When NaLi2AlF6 (space group R3) is calculated with DD-r2SCANH, the smallest vertical gap relative to the band gap E$_g$, both from DD-r2SCANH is 0.02 eV.
When YBi$_2$O$_4$I (space group P4/mmm) is calculated with hybrid DFT (HSE06), the computed band gap is 2.2 eV.
We ran DFT (r2SCAN) on Mg2Rh3Ga (space group P-3m1) and found that its magnetization M is 0.0 Bohr magnetons per atom.
We ran DFT (r2SCAN) on NaTlS$_2$ (space group Fdd2) and found that its magnetization M is 0.0 Bohr magnetons per atom.
When Hg$_2$OI (space group P2/m) is calculated with DD-r2SCANH with spin-orbit coupling, the smallest vertical gap relative to the band gap E$_g$, both from DD-r2SCANH is 0.08 eV.
We ran r2SCAN+rVV10 on CsCa2Br5 (space group I4/mcm) and found that its formation energy per atom is -2.2 eV per atom.
We ran PBEsol+DMFT at 600 K with a fixed double counting, paramagnetic on SrCo2AsN (space group Cmcm) (double counting: fixed, kelvin: 600) and found that its E$_g$ (DMFT, paramagnetic) is 0.0 eV, its DMFT mass renormalization is 1.6, its DMFT Sommerfeld coefficient per mole of formula units is 20.4 mJ/(mol K²), its max. long-lived local moment m$_z$ (DMFT, PM phase) is 0.4 μB and its maximum DMFT instantaneous local moment √⟨m_z²⟩ is 1.56 μB.
We ran r2SCAN+rVV10 on KNi$_2$P$_2$ (space group I4/mmm) and found that its density ρ is 4.02 g/cc, its ΔE vs. competing phases is 27 meV atom⁻¹, its cohesive energy of the solid is 4.12 eV per atom and its N(E$_F$) is 0.47 per eV per atom.
When CaLaNiO4 (space group I4mm) is calculated with DFT (r2SCAN) (remark: the magnetic order is undecided), the magnetization M is 0.0 Bohr magnetons per atom.
We ran hybrid DFT (HSE06) on Cd2SnSe4 (space group I-4) and found that its computed smallest direct gap is 1.66 eV.
We ran r2SCAN+rVV10 on Na$_2$SrBi$_2$O$_5$ (space group P1) and found that its cell volume per atom is 16 Å^3/atom.
We ran constrained RPA (on r2SCAN's bands without spin) on ScCrF$_5$ (space group C2/c) (bands: r2scan) and found that its cRPA Hubbard U for the frontier d bands is 6.7 eV, its cRPA Hund's coupling J for the frontier d bands is 0.51 eV and its U_cRPA/W for the frontier d states is 3.90.
We ran r2SCAN+rVV10 on LiCuNi$_2$O$_6$ (space group R3) and found that its density ρ is 5.42 g/cc, its ΔE vs. competing phases is 57 meV atom⁻¹ and its cohesive energy of the solid is 4.35 eV per atom.
We ran DFT (r2SCAN) on Rb$_2$Ba$_2$Ir$_2$O$_9$ (space group P$\bar{3}$m1) and found that its cell volume per atom is 16 Å^3/atom.
We ran r2SCAN+rVV10 on RbSr$_2$InBr$_6$ (space group P2$_1$/m) and found that its formation energy per atom is -2.0 eV per atom.
We ran DFT (r2SCAN) on LaCd5Sb4 (space group P-3m1) and found that its formation energy per atom is -0.3 eV per atom.
We ran r2SCAN+U on cryolite-type sodium hexafluoronickelate(III) and found that its density ρ is 3.38 g/cc and its ΔE vs. competing phases is -18 meV atom⁻¹.
When Rb$_4$Sr(O$_2$)$_3$ (space group P$\bar{6}$) is calculated with DD-r2SCANH with spin-orbit coupling, the smallest vertical gap relative to the band gap E$_g$, both from DD-r2SCANH is 0.11 eV.
We ran DFT (r2SCAN) on GdLuSeS (space group R3m) and found that its maximum atomic magnetic moment μ$_{max}$ is 7.04 μB, its J$_s$ is 0.00 T, its magnitude of the spin polarization at the Fermi level is 0.0 % and its min(E$_{non}$-FM) − E$_{FM}$ is -17 meV per magnetic atom.
We ran DFT-PBE on lithium borocarbide (space group P$\bar{6}$m2) and found that its computed band gap is 0.0 eV.
When AgAlSi$_2$As$_4$ (space group I$\bar{4}$) is calculated with hybrid DFT (HSE06), the computed band gap is 1.5 eV.
When LiSr$_2$Mg$_2$N$_3$ (space group C2/c) is calculated with DFT-PBE, the formation energy per atom is -0.5 eV per atom.
When BaSiB$_2$O$_6$ (space group Cc) is calculated with DFT (r2SCAN), the magnetization M is 0.0 Bohr magnetons per atom.
When Al2BiSbO6 (space group P-1) is calculated with r2SCAN+rVV10, the computed dE_g^dir/d ln V is -0.59 eV.